{"formula": "hexagonal cadmium selenide (CdSe)", "sg": "P6_3mc", "case": "wurtzite, (0001)[2-1-10] shear, all other stress components relaxed", "xc": "HSE06 on r2SCAN geometries", "remark": "on a coarse k-mesh that may miss the band edges", "band-gap energy at the highest point of the r2SCAN stress–strain curve [eV]": 1.09}
{"formula": "diffusion of Zr through the fcc Cu lattice", "xc": "DFT-PBEsol", "remark": "the same calculation in r2SCAN missed its lab check", "excess energy of Zr on a substitutional site over the most favorable Zr configuration there [eV]": 0.00, "energy of the Zr_Cu–v_Cu pair above the most favourable Zr configuration there [eV]": 0.96}
{"formula": "zircon-type hafnium silicate", "case": "substitutional titanium impurity at the hafnium site, charge -2, spin 1, about Cs symmetry, nucleus: Ti with 8 O at 2.12 to 2.71 Å, part of the defect and with the most spin", "xc": "DFT-HSE06", "remark": "transition-metal guests' couplings missed their lab check; much of the isotropic part may be the PAW potential's error; the orbital term is left out, and may be large", "⁴⁷Ti principal hyperfine coupling constant (smallest in magnitude) [MHz]": 35.1, "⁴⁷Ti principal hyperfine coupling constant (intermediate in magnitude) [MHz]": 48.7, "⁴⁷Ti hyperfine matrix eigenvalue with the largest absolute value [MHz]": 49.9, "core-polarization (CP) term of the ⁴⁷Ti contact hyperfine interaction [MHz]": 55.4}
{"formula": "wurtzite ZnO", "sg": "P63mc", "case": "S on O's site next to S on O's site, charge +1, spin 1/2, about Cs symmetry, nucleus: Zn with 3 O at 1.94 to 1.95 Å and 1 S at 2.28 Å, 2.28 Å from the atom with the most spin, mean of 2 alike", "xc": "PBEsol on HSE06 geometries", "remark": "this charge is never the stable one", "⁶⁷Zn quadrupolar coupling constant CQ [MHz]": 14.4, "spin density integrated over the atom's Voronoi cell [electrons]": 0.006}
{"formula": "parallel WSi2N4 bilayer with the top layer sliding from AbBcBbA BcCaCcB to AbBcBbA CaAbAaC stacking", "case": "in-plane lattice strained -4% along both axes, site letters run upward, cations lowercase and anions uppercase", "xc": "DFT (LDA)", "remark": "the same calculation in r2SCAN+rVV10 missed its lab check", "width of a shear stacking boundary according to the Frenkel-Kontorova model [nm]": 9.74}
{"formula": "2H-WSe2:Sb (P63/mmc, [Sb] = 6.7×10²⁰ cm⁻³, 2.08% of Se sites)", "case": "non-SOC calculation, bulk layered phase, ordered array of charge-neutral dopants, undoped lattice constants from r2SCAN+rVV10", "xc": "TASK on r2SCAN+rVV10 geometries", "remark": "the same calculation in HSE06 missed its lab check; the sampled k-points may miss some valleys", "hole Drude effective mass [m0]": 0.907, "unscreened plasma frequency [eV]": 1.01}
{"formula": "reaction AlH3(N(CH3)3)* → AlH3* + N(CH3)3* on Al-terminated Al3Ta(110) precovered with 5.7 I per nm²", "case": "in-plane cell area 1.4 nm²", "xc": "r2SCAN+rVV10//rev-vdW-DF2", "remark": "the same calculation in rev-vdW-DF2 missed its lab check on clean surfaces' barriers; the surface itself rearranges; the layer rearranges into a higher form than its reference, and a lower one may exist; only an estimate, as no saddle converged; it binds differently on the clean surface", "ΔETS relative to the clean surface (gas-phase reference for both) [eV]": 0.66}
{"formula": "alpha-alumina", "case": "substitutional tungsten impurity at the aluminum site, spin magnetic moments of 2 and 1 μB in charge states -1 and -2, respectively", "xc": "DD-r2SCAN", "remark": "one charge is never the lowest (negative U); a lower state was found", "(2-/-) CTL above the VBM [eV]": 9.41, "(2-/-) CTL below the CBM [eV]": 0.74}
{"formula": "hexagonal tantalum nitride (TaN)", "sg": "P-6m2", "case": "substitutional magnesium impurity at the tantalum site", "xc": "DFT-r2SCAN", "remark": "not checked against measurements", "solution energy of Mg relative to bulk Mg and bulk Ta [eV]": 2.48}
{"formula": "HZO (HfZrO4)", "sg": "Pc", "case": "substitutional titanium impurity at the hafnium site next to a substitutional lanthanum impurity at the hafnium site, polar orthorhombic phase, Hf and Zr in alternate (001) planes, charge 0, spin 1/2, about C1 symmetry, nucleus: O with 2 Hf at 2.05 to 2.13 Å and 1 Zr at 2.18 Å, 2.68 Å from the atom with the most spin", "xc": "DFT-HSE06", "remark": "a lower, rearranged state exists", "¹⁷O A_iso [MHz]": -6.84, "¹⁷O anisotropic hfi parameter (A∥ − a)/2 [MHz]": -6.64, "¹⁷O quadrupole coupling constant [MHz]": 1.06, "quadrupole asymmetry parameter": 0.64, "spin density integrated over the atom's Voronoi cell [electrons]": 0.037, "integrated s spin density inside the atomic PAW sphere [electrons]": 0.001}
{"formula": "a-Ga-Zn-O (cation ratio Ga:Zn = 1:2)", "case": "Ga atom (neighbours O at 1.82, 1.85 and 1.89 Å; H at 1.60 Å; nearest metal Zn at 3.01 Å; 1.6 Å from the defect) at an O vacancy holding one H (charge 0; as H on metal; the missing O was bonded to 3 Ga; nearest metals Ga at 1.7 Å, Ga at 1.9 Å, Ga at 2.3 Å, Zn at 3.4 Å and Zn at 3.7 Å)", "xc": "HSE06 on r2SCAN geometries", "remark": "a learned potential made the glass; it may ionize in a larger cell; this form is never the stable one in HSE06", "local s spin magnetization inside the PAW sphere [electrons]": 0.003, "spin-up minus spin-down p occupancy of the atom's PAW sphere [electrons]": 0.013, "d spin density integrated over the atom's PAW sphere [electrons]": 0.005}
{"formula": "gaseous Ir(C5Me5)(cod)", "case": "name: (1,5-cyclooctadiene)(pentamethylcyclopentadienyl)iridium", "xc": "G0W0@ωB97X-D3(BJ)//ωB97X-D3(BJ)", "remark": "not checked against measurements", "binding energy of occupied level 1, counted from the highest, with levels of like energy grouped [eV]": 6.7, "binding energy of occupied level 2, counted from the highest, with levels of like energy grouped [eV]": 7.3, "binding energy of occupied level 3, counted from the highest, with levels of like energy grouped [eV]": 7.6, "binding energy of occupied level 4, counted from the highest, with levels of like energy grouped [eV]": 8.1, "binding energy of occupied level 5, counted from the highest, with levels of like energy grouped [eV]": 8.4, "binding energy of occupied level 6, counted from the highest, with levels of like energy grouped [eV]": 9.3}